With PBEsol, we obtain for Ca2Co4Ge3P [P4mm] a formation energy from the elements of -0.6 eV per atom.

With SCAN, we obtain for GaSc2Al2N5 [C2/m] (remark: doubtful: it includes the strain energy of another functional's geometry) a formation energy from the elements of -1.4 eV per atom.

Calculations on Hg$_3$PbSn$_2$Ca$_3$O$_6$Cl$_6$ [Cm] with HSE06 yield a formation energy from the elements of -1.6 eV per atom.

Calculations on AlRuMo [I4mm] with PET-OMat-S (machine-learned potential) yield a formation energy from the elements of -0.4 eV per atom.

With SevenNet-l3i5 (machine-learned potential), we obtain for Zn3P2O8 [P-1] a formation energy from the elements of -1.9 eV per atom. In the lab, Zn3P2O8 (phase not stated) shows a formation enthalpy of -2.306 eV/atom (298 K).

Calculations on Sn$_2$Hg$_2$Ag$_3$CuS$_4$Se$_4$ [P1] with PET-OMAD-S (machine-learned potential) yield a formation energy from the elements of -0.2 eV per atom.

Calculations on GaAlO$_3$ [P6$_1$] with PBEsol yield a formation energy from the elements of -2.4 eV per atom.

Calculations on SnZn$_5$Y$_6$ [Immm] with SevenNet-l3i5 (machine-learned potential) yield a formation energy from the elements of -0.4 eV per atom.

Calculations on a sheet of Pt3Se4Te2 [Cm] (1 layer) with r²SCAN+D3(BJ)-ATM yield a formation energy from the elements of -0.3 eV per atom.

With r2SCAN, we obtain for GaAgAu$_2$Sc$_4$ [R$\bar{3}$m] a formation energy from the elements of -0.7 eV per atom.

Calculations on GaAl$_3$In$_6$P$_{10}$ [C2] with LDA (remark: doubtful: it includes the strain energy of another functional's geometry) yield a formation energy from the elements of -0.3 eV per atom.

With PET-OMat-S (machine-learned potential), we obtain for MnK$_2$I$_5$Cl [I4mm] a formation energy from the elements of -1.0 eV per atom.

Calculations on Zn$_2$Hf$_3$ [P4/mmm] with r²SCAN+SOC (remark: doubtful: it includes the strain energy of another functional's geometry) yield a formation energy from the elements of -0.2 eV per atom.

Calculations on Pd5Cu5B2 [F-43m] with HSE06 (remark: doubtful: it includes the strain energy of another functional's geometry) yield a formation energy from the elements of -0.2 eV per atom.

With r2SCAN, we obtain for SnSi$_2$Ge$_3$ [Pm] a formation energy from the elements of 0.1 eV per atom.

With WC, we obtain for KCs$_3$Te$_2$Cl$_8$I$_4$ [P$\bar{4}$m2] a formation energy from the elements of -1.2 eV per atom.

With r2SCAN, we obtain for BiInCuCo [Pmn2$_1$] a formation energy from the elements of 0.3 eV per atom.

Calculations on Bi$_3$Cd$_2$Sr$_4$Sb [Cm] with HSE06 yield a formation energy from the elements of -0.9 eV per atom.

With r2SCAN, we obtain for InSb$_5$Te$_9$ [P3m1] (remark: doubtful: it includes the strain energy of another functional's geometry) a formation energy from the elements of -0.2 eV per atom.

Calculations on Hf2WAl2Ga [C2/m] with HSE06 yield a formation energy from the elements of -0.4 eV per atom.

Calculations on AlNiCoNb [F$\bar{4}$3m] with PBEsol yield a formation energy from the elements of -0.4 eV per atom.

With r²SCAN+SOC, we obtain for hexagonal Ga$_2$S$_3$ [P6$_1$] (remark: doubtful: it includes the strain energy of another functional's geometry) a formation energy from the elements of -0.8 eV per atom. In experiments on Ga2S3 (Cc), the formation enthalpy is -516.3 kJ/mol (298 K).

With LDA, we obtain for Sn$_2$Y$_3$Ge$_2$ [Cmcm] (remark: doubtful: it includes the strain energy of another functional's geometry) a formation energy from the elements of -0.8 eV per atom.

Calculations on AlGa$_4$InAs$_6$ [P3] with LDA (remark: doubtful: it includes the strain energy of another functional's geometry) yield a formation energy from the elements of -0.3 eV per atom.

With r2SCAN, we obtain for BiSnPd$_2$In [C2/m] a formation energy from the elements of -0.4 eV per atom.

Calculations on Ga$_2$In$_5$AlTe$_4$Se$_4$ [Pm] with r²SCAN+D3(BJ) yield a formation energy from the elements of -0.5 eV per atom.

Calculations on Ir$_5$Ti$_6$ [Cmmm] with PET-OMat-S (machine-learned potential) yield a formation energy from the elements of -0.8 eV per atom.

Calculations on CoAg3Ti2Al2 [C222] with HSE06 (remark: doubtful: it includes the strain energy of another functional's geometry) yield a formation energy from the elements of 0.1 eV per atom.

With LDA, we obtain for LiSiGeAs$_3$ [Cc] (remark: doubtful: it includes the strain energy of another functional's geometry) a formation energy from the elements of -0.1 eV per atom.

With PBEsol, we obtain for ScGeO [P4/nmm] a formation energy from the elements of -2.2 eV per atom.

With r²SCAN+D3(BJ), we obtain for ScLuS$_2$Br$_2$ [Pmm2] a formation energy from the elements of -2.3 eV per atom.

With vdW-DF-cx, we obtain for TaNb2W3 [P4/mmm] (remark: doubtful: it includes the strain energy of another functional's geometry) a formation energy from the elements of -0.1 eV per atom.